{"formula": "CaAu8Sn3", "sg": "R3m", "xc": "DFT (r2SCAN)", "ħω_p (intraband, unscreened) [eV]": 3.14, "smallest eigenvalue of the unscreened plasma frequency tensor [eV]": 3.01, "energy of the lowest plasmon mode [eV]": 11.63, "−Re(ε)/Im(ε) at a wavelength of 633 nm": 0.37, "solar absorptance of an opaque sample [%]": 34, "T_lum (film thickness 10 nm) [%]": 22}
{"formula": "tetragonal Fe₃Rh₄Ga", "sg": "P4/mmm", "xc": "DFT (r2SCAN)", "ħω_p (intraband, unscreened) [eV]": 4.56, "solar absorptance of an opaque sample [%]": 43, "T_lum (film thickness 10 nm) [%]": 16, "energy width ΔE of the hyperbolic window [eV]": 0.00, "absorptive part ε2 of the interband dielectric function averaged from 800 to 2500 nm": 22}
{"formula": "Ni3Ir", "sg": "P63/mmc", "xc": "DFT (r2SCAN)", "ħω_p (intraband, unscreened) [eV]": 5.32, "smallest eigenvalue of the unscreened plasma frequency tensor [eV]": 5.21, "−Re(ε)/Im(ε) at a wavelength of 633 nm": 0.40, "solar absorptance of an opaque sample [%]": 30, "T_lum (film thickness 10 nm) [%]": 14, "energy width ΔE of the hyperbolic window [eV]": 0.00}
{"formula": "orthorhombic TaIr₂", "sg": "Cmmm", "xc": "DFT (r2SCAN)", "ħω_p (intraband, unscreened) [eV]": 3.82, "smallest eigenvalue of the unscreened plasma frequency tensor [eV]": 2.81, "energy of the lowest plasmon mode [eV]": 14.63, "solar absorptance of an opaque sample [%]": 43, "T_lum (film thickness 10 nm) [%]": 13, "energy width ΔE of the hyperbolic window [eV]": 0.00}
{"formula": "orthorhombic HfPt₆Cu₅", "sg": "Cmmm", "xc": "DFT (r2SCAN)", "ħω_p (intraband, unscreened) [eV]": 5.41, "smallest eigenvalue of the unscreened plasma frequency tensor [eV]": 4.98, "−Re(ε)/Im(ε) at a wavelength of 633 nm": 0.21, "solar absorptance of an opaque sample [%]": 37, "T_lum (film thickness 10 nm) [%]": 24, "energy width ΔE of the hyperbolic window [eV]": 0.00}
{"formula": "orthorhombic BaPd₅P₂", "sg": "Immm", "xc": "DFT (r2SCAN)", "ħω_p (intraband, unscreened) [eV]": 3.53, "smallest eigenvalue of the unscreened plasma frequency tensor [eV]": 2.24, "energy of the lowest plasmon mode [eV]": 21.02, "solar absorptance of an opaque sample [%]": 50, "T_lum (film thickness 10 nm) [%]": 35, "energy width ΔE of the hyperbolic window [eV]": 0.00}
{"formula": "La3Cu6Ga5", "sg": "Immm", "xc": "DFT (r2SCAN)", "ħω_p (intraband, unscreened) [eV]": 3.31, "smallest eigenvalue of the unscreened plasma frequency tensor [eV]": 2.97, "energy of the lowest plasmon mode [eV]": 13.40, "−Re(ε)/Im(ε) at a wavelength of 633 nm": 0.14, "solar absorptance of an opaque sample [%]": 40, "T_lum (film thickness 10 nm) [%]": 24}
{"formula": "orthorhombic HfPt₂Au", "sg": "Pmmn", "xc": "DFT (r2SCAN)", "ħω_p (intraband, unscreened) [eV]": 5.18, "smallest eigenvalue of the unscreened plasma frequency tensor [eV]": 4.09, "energy of the lowest plasmon mode [eV]": 12.44, "solar absorptance of an opaque sample [%]": 46, "T_lum (film thickness 10 nm) [%]": 23, "energy width ΔE of the hyperbolic window [eV]": 0.00}
{"formula": "cubic UHO", "sg": "F-43m", "xc": "DFT (r2SCAN)", "ħω_p (intraband, unscreened) [eV]": 1.31, "energy of the lowest plasmon mode [eV]": 14.53, "solar absorptance of an opaque sample [%]": 67, "T_lum (film thickness 10 nm) [%]": 60, "absorptive part ε2 of the interband dielectric function averaged from 800 to 2500 nm": 15}
{"formula": "rhombohedral Sc₄RhPd₂Au", "sg": "R-3m", "xc": "DFT (r2SCAN)", "ħω_p (intraband, unscreened) [eV]": 5.60, "smallest eigenvalue of the unscreened plasma frequency tensor [eV]": 5.45, "energy of the lowest plasmon mode [eV]": 11.35, "−Re(ε)/Im(ε) at a wavelength of 633 nm": 0.54, "solar absorptance of an opaque sample [%]": 38, "T_lum (film thickness 10 nm) [%]": 51}
{"formula": "Sr2Ir3PtSi4", "sg": "P-4m2", "xc": "DFT (r2SCAN)", "ħω_p (intraband, unscreened) [eV]": 3.91, "smallest eigenvalue of the unscreened plasma frequency tensor [eV]": 2.19, "energy of the lowest plasmon mode [eV]": 16.99, "−Re(ε)/Im(ε) at a wavelength of 633 nm": 0.80, "solar absorptance of an opaque sample [%]": 38, "T_lum (film thickness 10 nm) [%]": 40}
{"formula": "ZrCo4Sn", "sg": "F-43m", "xc": "DFT (r2SCAN)", "ħω_p (intraband, unscreened) [eV]": 2.00, "energy of the lowest plasmon mode [eV]": 16.04, "−Re(ε)/Im(ε) at a wavelength of 633 nm": 0.14, "solar absorptance of an opaque sample [%]": 40, "T_lum (film thickness 10 nm) [%]": 17, "absorptive part ε2 of the interband dielectric function averaged from 800 to 2500 nm": 43}